Calculated properties

Ca4La2AlInO2 in I4/mmm by r2SCAN (remark: doubtful: the cell and its end members may not have kept one structure) → ΔE_mix vs. P4/mmm Ca2LaAlO and P4/mmm Ca2LaInO 0.897 meV atom⁻¹